{"compound": "bare Mo(110) versus amorphous Si3N4 with 4.3 NH2 and 4.3 NH per nm²", "system": "initial uptake of Mo(CO)6 after the inhibitor 1,3-dimethylimidazol-2-ylidene (100 Pa; a full layer wherever it stays), precursor at 10 Pa", "method": "transition-state theory on optB88-vdW//r2SCAN+rVV10 (no better than guessing on published processes)", "remark": "r2SCAN+rVV10 missed its lab check on sticking probabilities; first steps on ideal surfaces, not a film's selectivity; one patch of a glass that a learned potential made; the slab has a lower form; this approach missed its lab check on selectivity; uptake on Mo(110) may be too high", "log10 of the uptake rate ratio of Mo(110) to Si3N4 at 150 °C": -7.1, "log10 of the uptake rate ratio of Mo(110) to Si3N4 at 250 °C": -6.4, "log10 of the uptake rate ratio of Mo(110) to Si3N4 at 350 °C": -5.9}